We ran PBEsol ΔSCF on r2SCAN+rVV10 geometries on a Mo atom (in C8H22MoN4; bonded to H and 4 N, and to 2 W of the surface) of reacted Mo(NMe2)4 (split into C8H22MoN4 (on W) and 2 × H (on W)) on clean W(110) surface (adsorption density 0.88 nm⁻²) (remark: not checked against measurements; other products may be lower; less sure for a transition metal in a compound) and found that its core-level Mo 3d5/2 binding-energy shift (relative to Mo bonded to 4 N in gaseous Mo(NMe2)4, after adding the adsorbate-free surface's work function) is -0.32 eV.
We ran RPBE ΔSCF on r2SCAN+rVV10 geometries on a Mo atom (in Cl4Mo; bonded to 4 Cl, and to 3 Ru of the surface) of reacted MoCl5 (split into Cl4Mo (on Ru) and Cl (on Ru)) on Ru(0001)-p(2×2)-O (θ = 1/4, hcp sites) (adsorption density 0.99 nm⁻²) (remark: not checked against measurements; other products may be lower; less sure for a transition metal in a compound) and found that its Mo 3d5/2 binding energy plus the adsorbate-free surface's work function minus the 3d5/2 binding energy of Mo bonded to 6 C in gaseous molybdenum hexacarbonyl is -1.18 eV.
We ran r2SCAN ΔSCF on r2SCAN+rVV10 geometries on a Mo atom (in F5Mo; bonded to 5 F, and to Co of the surface) of the adsorbed product of the step MoF6 → MoF5* + F* on bare Co(0001) (coverage 1.19 per nm²) (remark: not checked against measurements; the product may have lower forms; about the mean of a spin-split line; less sure for a transition metal in a compound) and found that its XPS chemical shift of Mo 3d5/2 vs. Mo bonded to 6 F in MoF6(g) (adsorbate-free surface work function added) is -9.26 eV, its initial-state component of the Mo 3d5/2 XPS chemical shift with respect to Mo coordinated by 6 F in gaseous MoF6, after addition of the adsorbate-free substrate's work function is -5.06 eV and its screening contribution to the Mo 3d5/2 binding energy shift with respect to Mo bound to 6 F in gaseous MoF6, with the work function of the adsorbate-free surface added is -4.20 eV.
We ran HSE06 ΔSCF on r2SCAN+rVV10 geometries on a Mo atom (in Cl2H2MoO2; bonded to 2 O and 2 Cl, and to O of the surface) of the adsorbed product of the step O-MoCl3(OH)* + H2O → O-MoCl2(OH)2* + HCl (earlier: MoCl5 binds at O-H and loses Cl as HCl, then H2O replaces the grafted group's Cl with OH, releasing HCl) on α-cristobalite SiO2(101) with 4.9 single silanols per nm² (coverage 0.61 per nm²) (remark: not checked against measurements; the product may have lower forms; about the mean of a spin-split line; functionals disagree widely; less sure for a transition metal in a compound) and found that its core-level Mo 3d5/2 binding-energy shift (relative to Mo bonded to 6 C in gaseous hexacarbonylmolybdenum) is 4.43 eV.